- orthorhombic In<sub>4</sub>N<sub>3</sub>As in #25, Si dopant on an In site (SiIn) (next to 2 N), 1 in 16: r2SCAN+SOC (remark: doubtful: it includes the strain energy of another functional's geometry) substitution energy E<sub>sub</sub> -0.6 eV
- trigonal Y<sub>3</sub>IrAl<sub>3</sub>SnGe in #143, neutral Ge-on-Al antisite (GeAl), 27-atom cell: BEEF-vdW DOS within ~0.4 eV of E<sub>F</sub> 0.351 states/eV per atom
- hexagonal Ti<sub>2</sub>Al in #189, neutral Ti-on-Al antisite (TiAl), 36-atom cell: r2SCAN mean radial displacement of the defect's first coordination shell (positive outward) 0.017 Å, largest displacement of a host atom 0.033 Å
- MoBiF6 in R-3: HISS (remark: doubtful) hole eff. mass (directional harmonic avg.) 2.715 mₑ
- hexagonal RaThN<sub>2</sub> in #194, neutral interstitial Ar (Ar<sub>i</sub>), 32-atom cell: DD-RSH-CAM calculated maximum bandgap in the neighbourhood of the Fermi energy 1.610 eV, calculated E<sub>LUMO</sub> − E<sub>HOMO</sub> 1.610 eV
- monoclinic HfTi<sub>2</sub>VSe<sub>8</sub> in #10, freestanding sheet, 1 layer: r2SCAN+D3(BJ) ΔE<sub>f</sub> -1.1 eV/atom
- trigonal TiHf<sub>2</sub>C<sub>2</sub>N in #156: PBEsol+DMFT largest screened d-shell local moment in the paramagnetic phase 0.054 μ_B, maximum equal-time d-shell moment 1.470 μ_B
- cubic Ca<sub>4</sub>Ir in #221, Fe dopant on an Ir site (FeIr), 1 in 8: HSE06 (remark: doubtful) substitution energy E<sub>sub</sub> 2.1 eV
- monoclinic La<sub>2</sub>PdZn in #11, Mg dopant on a Zn site (MgZn), 1 in 8: HSE06 DOS within ~0.4 eV of E<sub>F</sub> 0.730 states/eV per atom
- gamma-Nb4N3 in I4/mmm, Co substituting for Nb (5-fold site), 1 in 20: r2SCAN+rVV10 DOS within ~0.4 eV of E<sub>F</sub> 0.383 states/eV per atom, degree of spin polarisation around E<sub>F</sub> -0.04 %, total spin magnetic moment of the cell 2.2 μ_B, largest on-site spin moment 2.012 μ_B
- orthorhombic TaNbRu<sub>4</sub>Co<sub>2</sub> in #25: WC DOS within ~0.4 eV of E<sub>F</sub> 1.138 states/eV per atom
- rhombohedral FeCo<sub>3</sub>Ni<sub>3</sub> in #160: r2SCAN ΔE<sub>f</sub> 0.0 eV/atom